r2SCAN+rVV10 run on initially bare rutile TiO2(110), after adsorbing 3.5 HBr per nm², 1.15 nm² cell (remark: from a provisional projection; sensitive to the slab's thickness) finished: mean Br-Ti ICOHP (added Br bonded to 1 Ti) = -3.72 eV, mean Br-Ti bond order ICOBI (added Br bonded to 1 Ti) = 0.86
r2SCAN+rVV10 run on initially unpassivated TiN(100) with bromine adsorbed to an areal density of 11.2 atoms/nm², surface unit cell of 0.71 nm² (remark: a rebuilt layer, which a real surface needn't reach; from a provisional projection) finished: mean Br-Ti ICOHP (added Br bonded to 1 Ti) = -4.40 eV, mean Br-Ti bond order ICOBI (added Br bonded to 1 Ti) = 1.08